First-principles data

LuInSe2 (space group R-3m) was studied in HSE06, where its formation energy equals -1.42 eV per atom.